hybrid DFT (HSE06) run on BeMgZn2S4 in P-42m (remark: doubtful: it includes the strain energy of another functional's geometry) finished: E_mix (ref. BeZn₃S₄ and BeMg₃S₄, both P4̄3m) = 5.658 meV/atom